Computed values

With HSE06, we obtain for the tetragonal AlGaAs$_2$(100) [zincblende (110)]/tetragonal InGaP$_2$(112) [zincblende (110)] interface, fit 3 (remark: not checked against measurements) a valence-band offset (AlGaAs$_2$ minus InGaP$_2$) of 0.14 eV and a conduction-band offset (AlGaAs$_2$ minus InGaP$_2$) of 0.11 eV.